Calculated properties

- PdBi intermetallic [P6₃/mmc, #194], (10-12) facet: r2SCAN+rVV10 work function 4.52 eV